First-principles data

## gallium nitride, nearest-neighbor Fe$_{Ga}$–Mg$_{Ga}$ pair, charge -1, spin 5/2, about Cs symmetry, nucleus: N with 2 Ga at 1.91 Å, 1 Fe at 1.92 Å and 1 Mg at 2.04 Å, 1.92 Å from the atom with the most spin
DFT-HSE06 results
nitrogen-14 hyperfine interaction tensor eigenvalue closest to zero: 3.80 MHz
¹⁴N principal hyperfine coupling constant (middle by magnitude): 4.93 MHz
largest-magnitude principal value of the ¹⁴N hyperfine tensor: 6.85 MHz
part of the ¹⁴N hyperfine constant a$_{iso}$ due to core-electron spin polarization: -2.00 MHz

## aluminum nitride, nearest-neighbor Zr$_{Al}$–Va$_{N}$ pair, charge -1, spin 1/2, about Cs symmetry, nucleus: N with 4 Al at 1.85 to 1.94 Å, 3.71 Å from the atom with the most spin, mean of 2 alike
DFT-HSE06 results
nitrogen-14 hyperfine interaction tensor eigenvalue closest to zero: 1.52 MHz
¹⁴N principal hyperfine coupling constant (middle by magnitude): 1.72 MHz
largest-magnitude principal value of the ¹⁴N hyperfine tensor: 3.31 MHz
part of the ¹⁴N hyperfine constant a$_{iso}$ due to core-electron spin polarization: -0.34 MHz